crystal	symmetry	system	observed	theory	result
hexagonal ScIr$_6$Si$_4$	P$\bar{6}$m2, hexagonal	As dopant on a Si site (6-fold site), 1-in-12 replacement	-	r2SCAN meta-GGA	lattice parameter a 7.010 Å; c-axis lattice parameter 3.766 Å; mean distance between the dopant and its 6 nearest neighbours 2.502 Å; lattice volume change on a per-atom basis 0.651 %
chalcopyrite cadmium germanium diarsenide	-	Ga dopant on a Ge site, 1-in-8 replacement	-	r2SCAN meta-GGA	lattice parameter a 5.959 Å; c-axis lattice parameter 11.37 Å; mean distance between the dopant and its 4 nearest neighbours 2.449 Å; lattice volume change on a per-atom basis -0.061 %
IrRh2CoAl4	R-3m	-	-	r2SCAN meta-GGA	lattice parameter a 4.170 Å; c-axis lattice parameter 20.45 Å; density ρ 9.134 g/cm3; ⟨d$_{NN}$⟩ 2.509 Å; minimum interatomic distance 2.495 Å
tetragonal Mg$_2$Pd$_5$P$_2$	P4/mmm, tetragonal	Au dopant on a Pd site (14-fold site), 1-in-20 replacement	-	r2SCAN meta-GGA	lattice parameter a 4.048 Å; c-axis lattice parameter 8.447 Å; mean distance between the dopant and its 14 nearest neighbours 2.915 Å; lattice volume change on a per-atom basis 0.515 %
tetragonal NbRu$_2$RhAl$_2$	P4mm, tetragonal	Ni dopant on a Ru site (8-fold site), 1-in-8 replacement	-	r2SCAN meta-GGA	lattice parameter a 3.014 Å; c-axis lattice parameter 9.268 Å; mean distance between the dopant and its 8 nearest neighbours 2.576 Å; lattice volume change on a per-atom basis -1.200 %
davemaoite (monocalcium silicate)	Pm$\bar{3}$m, cubic	Re dopant on a Ca site, 1-in-7 replacement	-	r2SCAN meta-GGA	lattice parameter a 3.583 Å; mean distance between the dopant and its 12 nearest neighbours 2.556 Å; lattice volume change on a per-atom basis 0.625 %
UI₂O₈	P2₁/c	Cl substitutional on O (site 2 of 4), on 1 of 32 sublattice sites	-	GGA-PBEsol	lattice parameter a 4.164 Å; b-axis lattice constant 16.07 Å; c-axis lattice parameter 5.878 Å; avg. dopant–NN distance 2.497 Å; lattice volume change on a per-atom basis 3.158 %
tetragonal cobalt digermanide (CoGe$_2$)	I4/mcm, tetragonal	-	CoGe2 (face-centered orthorhombic): density = 7.5 g/cm³	r2SCAN meta-GGA	lattice parameter a 5.708 Å; c-axis lattice parameter 5.035 Å; density ρ 8.268 g/cm3; ⟨d$_{NN}$⟩ 2.488 Å; minimum interatomic distance 2.488 Å
tetragonal RhZn$_2$Ga	P4/mmm, tetragonal	Cu dopant on a Rh site, 1-in-8 replacement	-	r2SCAN meta-GGA	lattice parameter a 3.765 Å; c-axis lattice parameter 3.878 Å; mean distance between the dopant and its 12 nearest neighbours 2.708 Å; lattice volume change on a per-atom basis 0.116 %
full-Heusler MnCo$_2$Sn	-	Ga dopant on a Co site, 6.25% Ga-doped	-	GGA-PBEsol	lattice parameter a 5.934 Å; mean distance between the dopant and its 8 nearest neighbours 2.629 Å; lattice volume change on a per-atom basis 1.704 %
tetragonal AgGa$_2$Se$_4$	P$\bar{4}$2m, tetragonal	Cd dopant on an Ag site, 1-in-4 replacement	-	r2SCAN meta-GGA	lattice parameter a 5.363 Å; c-axis lattice parameter 6.249 Å; mean distance between the dopant and its 4 nearest neighbours 2.646 Å; lattice volume change on a per-atom basis 0.790 %
tetragonal Cd$_2$OSe	I$\bar{4}$2d, tetragonal	-	-	HSE06 hybrid DFT	lattice parameter a 5.631 Å; c-axis lattice parameter 10.91 Å; density ρ 6.141 g/cm3; ⟨d$_{NN}$⟩ 2.323 Å; minimum interatomic distance 2.214 Å